the gas-phase protolysis Rh(CH2CHCH2)3 + (CH3)3CNH2 → Rh((CH3)3CNH)(CH2CHCH2)2 + CH3CHCH2; PBE0-D3(BJ)//ωB97X-D3(BJ) (remark: the same calculation in ωB97M-V missed its lab check on activation energies; the saddle lies below the separated products); singlet TS enthalpy relative to isolated reactants (T = 298 K) 74.3 kJ mol⁻¹